Within DFT (r2SCAN), CGe7(11-20) (No. 156) (thickness t = 5.7 Å) is found to have a work function of 4.75 eV.

The (010) surface of In3Al2P4Sb (Cm) (8.2 Å film) was studied in SCAN, where its ionization potential equals 5.49 eV.

The (100) surface of HfTiO4 (P-421m) (7.1 Å film) was studied in DFT (PBEsol) (remark: doubtful: it includes the strain energy of another functional's geometry), where its surface energy equals 1.23 J/m2.

Within DFT (PBEsol), Sb_i^0 in ordered InP0.25As0.5Sb0.25 (No. 6) (32 atoms per supercell, pure elements as reference) (remark: doubtful) is found to have a formation energy of 2.45 eV.

Within DFT-LDA, NbO4W (No. 187) (remark: doubtful) is found to have a density of states within about 0.4 eV of the Fermi level of 0.325 states/eV per atom.

NiAs-type nickel(II) telluride(10-10) (No. 194) (thickness t = 6.9 Å) was studied in DFT-LDA, where its work function equals 4.69 eV.

Within DFT (PBEsol), a (100)-oriented slab of SiO2 (silicon dioxide) (roughly 10 angstroms thick) is found to have an electron affinity of 4.03 eV.

Within DFT-LDA, ordered In0.5Ga0.5As0.5Sb0.5 (No. 25) (remark: doubtful: it includes the strain energy of another functional's geometry) is found to have a formation energy of -0.11 eV/atom.